DFT results

With LDA, we obtain for D022 Al3Ti a density of states within about 0.2 eV of the Fermi energy of 0.425 states/eV per atom and an average Fermi velocity of 4.638 10⁵ m/s.
Calculations on a (11-20)-oriented surface of zirconium titanium nitride ZrTiN2 (space group R-3m, rhombohedral) (6.2 Å thin film) with GGA-PBEsol (remark: doubtful) yield a density of states within about 0.2 eV of the Fermi energy of 0.513 states/eV per atom.